Computed values

Sc-Au-In compound ScAuIn5 (space group P4/mmm, No. 123), aluminum replacing indium (11-fold site), on 1 of 20 sublattice sites | DFT-PBEsol | substitutional energy: 0.03 eV
BaLaAgS3 (barium lanthanum silver sulfide) (space group Cmcm, No. 63), antimony replacing sulfur (5-fold site), on 1 of 18 sublattice sites | DFT-PBEsol | substitutional energy: 2.93 eV
CsCl-type RuSi, zinc replacing ruthenium, on 1 of 16 sublattice sites | PET-OMAD-S (machine-learned potential) | substitutional energy: 2.81 eV
ZnTe (zinc telluride) (space group P6422, No. 181), iron replacing zinc, on 1 of 12 sublattice sites | DFT-HSE06 | substitutional energy: 0.48 eV
La5Ag2Sb (lanthanum silver antimonide) (space group I4/mcm, No. 140), magnesium replacing silver, on 1 of 8 sublattice sites | vdW-DF2 (remark: doubtful: it includes the strain energy of another functional's geometry) | substitutional energy: 0.65 eV
SSb2Se2 (space group R3m, No. 160), arsenic replacing sulfur, on 1 of 7 sublattice sites | r2SCAN+D3(BJ) | substitutional energy: 1.03 eV
Hf5Co2Pt (space group Fmmm), Pd substituting for Pt, 1 in 4 | BEEF-vdW (remark: doubtful: it includes the strain energy of another functional's geometry) | substitutional energy: 1.07 eV
O2Si (space group P-1, No. 2), platinum replacing silicon (site 1 of 2), on 1 of 12 sublattice sites | DFT-PBEsol | substitutional energy: 10.34 eV
1T-Te2Ti (space group P-3m1, No. 164), gallium replacing titanium, on 1 of 9 sublattice sites | vdW-DF3-opt1 | substitutional energy: 2.32 eV
HfTi5N6 (space group P4/mmm), C substituting for N (site 3 of 4), 1 in 24 | DFT-HSE06 (remark: doubtful: it includes the strain energy of another functional's geometry) | substitutional energy: 1.28 eV
HfNbTi3C5 (hafnium niobium titanium carbide) (space group I4mm, No. 107), zirconium replacing hafnium, on 1 of 5 sublattice sites | r2SCAN+rVV10 | substitutional energy: 0.33 eV
NiCr2TiO6 (space group R3), Nb substituting for Ti, 1 in 4 | DFT-r2SCAN (remark: doubtful) | substitutional energy: 2.38 eV
Zr6N (zirconium nitride) (space group C2/m, No. 12), phosphorus replacing nitrogen, on 1 of 4 sublattice sites | r2SCAN+SOC (remark: doubtful: it includes the strain energy of another functional's geometry) | substitutional energy: 2.10 eV
Ti5Rh3 (space group P63/mcm), Zr substituting for Ti (8-fold site), 1 in 20 | SCAN (remark: doubtful: it includes the strain energy of another functional's geometry) | substitutional energy: 0.56 eV
tetragonal O4Pb3, arsenic replacing lead (6-fold site), on 1 of 12 sublattice sites | DFT-PBEsol | substitutional energy: -0.63 eV
AgCuCdSiS4 (space group I-4), Au substituting for Cd, 1 in 4 | DFT-r2SCAN | substitutional energy: 1.94 eV